Task: estimate the r2SCAN result for the (11-21) surface of ErNiAl (P-62m) (no spin).
Answer: γ_surf 1.47 J m⁻²

Q: What does r2SCAN give for the (110) surface of TaOsB (Pnma)?
A: The γ_surf is 2.75 J m⁻².

Q: What does r2SCAN give for the (101) surface of TlPO3 (P-421c)?
A: The γ_surf is 0.20 J m⁻².

Task: estimate the r2SCAN+rVV10 result for a (101)-oriented tetragonal Cd2GeSiAs4 surface (I-4).
Answer: γ_surf 0.82 J m⁻²

Task: estimate the r2SCAN result for a (001)-oriented surface of orthorhombic Zn2AlO2(BO3) (Pbam).
Answer: γ_surf 0.94 J m⁻²

Q: What does r2SCAN+rVV10 give for a (331)-oriented cubic Os2WAl surface (Fm-3m)?
A: The γ_surf is 2.80 J m⁻².

Task: estimate the r2SCAN+rVV10 result for a (001)-oriented orthorhombic ZnPd3F8 surface (Cmmm) (remark: may be polar).
Answer: γ_surf 0.98 J m⁻²

Q: What does r2SCAN give for the (011) surface of Fe2C (Pnnm)?
A: The γ_surf is 1.66 J m⁻².

Task: estimate the r2SCAN result for a (210)-oriented surface of orthorhombic lithium iodate (LiIO3) (Pnma).
Answer: γ_surf 0.41 J m⁻²

Q: What does r2SCAN give for a (0001)-oriented hexagonal NaSiB surface (P63/mmc) (different surface termination) (remark: may be polar)?
A: The γ_surf is 0.94 J m⁻².

Q: What does r2SCAN give for a (10-17)-oriented rhombohedral TaNb4S4 surface (R3m)?
A: The γ_surf is 1.32 J m⁻².

Q: What does r2SCAN give for a (031)-oriented orthorhombic LiNi3Sn2 surface (Pnnm) (ISPIN = 1)?
A: The γ_surf is 1.10 J m⁻².

Q: What does r2SCAN+rVV10 give for a (10-11)-oriented hexagonal CsBiTe2 surface (P63/mmc)?
A: The γ_surf is 0.35 J m⁻².

Q: What does r2SCAN give for a (30-1)-oriented monoclinic TiGe2Si9N16 surface (Pm) (remark: may be polar)?
A: The γ_surf is 2.18 J m⁻².

Task: estimate the r2SCAN+rVV10 result for the (001) surface of Li2H4TeO6 (C2/m) (remark: perhaps lowered by a distortion).
Answer: γ_surf 0.76 J m⁻²

Task: estimate the r2SCAN result for a (010)-oriented orthorhombic BaSrSiO4 surface (Pnma).
Answer: γ_surf 0.88 J m⁻²